Computed values

Crystal  Space group  Method  Result
BaLa2PtO5  P4/mbm  r2SCAN  elastic constant (C11) 187 GPa; elastic constant (C12) 102 GPa; elastic constant (C13) 82.1 GPa; elastic constant (C33) 222 GPa; elastic constant (C44) 42.6 GPa; elastic constant (C66) 61.8 GPa
TiTaP  Pnma  r2SCAN  elastic constant (C11) 328 GPa; elastic constant (C12) 143 GPa; elastic constant (C13) 96.1 GPa; elastic constant (C22) 300 GPa; elastic constant (C23) 137 GPa; elastic constant (C33) 367 GPa
C12H11IO4  P-1  r2SCAN+rVV10  elastic constant (C11) 18.5 GPa; elastic constant (C12) 4.5 GPa; elastic constant (C13) 1.4 GPa; elastic constant (C22) 41.0 GPa; elastic constant (C23) 6.7 GPa; elastic constant (C33) 27.7 GPa
monoclinic gallium metaphosphate (GaP$_{3}$O$_{9}$)  P2$_{1}$/c, #14  r2SCAN  elastic constant (C11) 140 GPa; elastic constant (C12) 28.9 GPa; elastic constant (C13) 35.3 GPa; elastic constant (C22) 96.7 GPa; elastic constant (C23) 24.3 GPa; elastic constant (C33) 114 GPa
rhombohedral Ta$_{2}$VSe$_{2}$S$_{4}$  R3m, #160  r2SCAN+rVV10  elastic constant (C11) 185 GPa; elastic constant (C12) 61.0 GPa; elastic constant (C13) 8.2 GPa; elastic constant (C33) 47.9 GPa; elastic constant (C44) 9.8 GPa; elastic constant (C14) 0.4 GPa
rhombohedral hydridosilsesquioxane (H$_{2}$Si$_{2}$O$_{3}$)  R$\bar{3}$, #148  r2SCAN+rVV10  elastic constant (C11) 23.5 GPa; elastic constant (C12) 7.6 GPa; elastic constant (C13) 9.4 GPa; elastic constant (C33) 21.8 GPa; elastic constant (C44) 12.1 GPa; elastic constant (C14) 5.6 GPa
C8H4Br6  C2/c  r2SCAN+rVV10  elastic constant (C44) 7.7 GPa; elastic constant (C55) 5.2 GPa; elastic constant (C66) 9.5 GPa; elastic constant (C15) -0.4 GPa; elastic constant (C25) 2.7 GPa; elastic constant (C35) 0.7 GPa
monoclinic GdCBr  C2/m, #12  r2SCAN+rVV10  elastic constant (C44) 9.6 GPa; elastic constant (C55) 11.2 GPa; elastic constant (C66) 24.4 GPa; elastic constant (C15) 5.7 GPa; elastic constant (C25) -4.7 GPa; elastic constant (C35) -0.7 GPa